formula & space group & case & theory & E$_{vac}$ − E$_{CBM}$ [eV] \\
\hline
AgHg2InS4 & Cm & (010) surface, 4.1 Å film & HSEsol & 3.8 \\
CdHg2SeTe2 & Cmc21 & (010) surface, 3.9 Å film & HSE12s & 3.8 \\